DFT results

Compound, Symmetry, Functional, Calculated electronic band gap [eV], observed
A15 PtTa3, -, r²SCAN, 0.00, "band gap = 0 eV (A15, a metal, no gap)"
ThUO4, P4/mmm, HSE, 2.79, -